| Compound | Symmetry | Case | Theory | Remark | Highest zone-center phonon [cm⁻¹] |
|---|---|---|---|---|---|
| CdAg2SnTe4 | I-42m | - | MACE-MPA-0 (machine-learned potential) | without LO-TO splitting | 160 |
| CdHgS2 | I-42d | - | PET-OMAD-S (machine-learned potential) | without LO-TO splitting | 282 |
| Hg$_5$S$_2$Se$_3$ | #44 | - | PET-MAD-S 1.6 (machine-learned potential) | without LO-TO splitting | 256 |
| Zn$_3$RhGa$_2$ | #71 | - | PBEsol | without LO-TO splitting | 298 |
| Y$_4$GaAs$_5$ | #44 | - | PET-OMat-S (machine-learned potential) | without LO-TO splitting | 221 |
| B2 NiAl | Pm-3m | - | SevenNet-0 (machine-learned potential) | without LO-TO splitting | 219 |
| BaSrBiF | #129 | same cell size and shape as BaCaBiF | r2SCAN | without LO-TO splitting | 218 |
| CaTiPt2Al | I-4m2 | - | MACE-MPA-0 (machine-learned potential) | without LO-TO splitting | 296 |